Calculated properties

Ag3Ni4Co in No. 35 (on the lattice of CoNi4Cu3) was studied in r2SCAN, where its magnetization M equals 0.46 μB/atom. Within PBEsol, Ag8V in No. 139 (on the lattice of VPt8) is found to have a magnetization M of 0.35 μB/atom. Co2Nb in No. 194 (-1.5% uniaxial strain along [0001]) was studied in WC, where its magnetization M equals 0.26 μB/atom. Within rev-vdW-DF2, Sn2VHfS8 in No. 156 (+1% biaxial strain in the (0001) plane, other dimensions held) is found to have a magnetization M of 0.08 μB/atom. Sc2IrCrO8 in Cmmm was studied in PBEsol, where its magnetization M equals 0.23 μB/atom. Within MVS, Ag12MoCr2 in No. 87 is found to have a magnetization M of 0.57 μB/atom. osmium(VI) fluoride in No. 148 was studied in r2SCAN, where its magnetization M equals 0.29 μB/atom. Within WC, CrLa2MgO6 in No. 148 is found to have a magnetization M of 0.20 μB/atom.